{"compound": "Nb2Mo2AlC3", "space_group": "P63/mmc", "method": "r2SCAN", "enthalpy of formation [eV/atom]": -0.46}